First-principles data

Task: estimate the r2SCAN+rVV10 result for orthorhombic MoO<sub>2</sub>(OH) in Ama2, #40.
Answer: mass per unit volume 4.42 g/cm^3, energy relative to the most stable decomposition products 102 meV per atom, cohesive energy 5.09 eV/atom and DOS at the Fermi level 0.21 per eV per atom

Task: estimate the r²SCAN result for rhombohedral CaSc<sub>2</sub>HfO<sub>6</sub> in R3, #146.
Answer: mass per unit volume 5.40 g/cm^3

In experiments on Fe3Si (D0_3, Fm-3m), the density is 7.25 g/cm³ (from lattice parameters).
Task: estimate the r²SCAN result for cubic Fe<sub>3</sub>Si (triiron silicide) in Pm-3m, #221.
Answer: mass per unit volume 6.98 g/cm^3, cohesive energy 4.87 eV/atom and DOS at the Fermi level 0.48 per eV per atom

Q: What does r2SCAN+rVV10 give for Mo5O14Cl2 in Pc?
A: The mass per unit volume is 4.13 g/cm^3, the energy relative to the most stable decomposition products is 7 meV per atom and the cohesive energy is 5.44 eV/atom.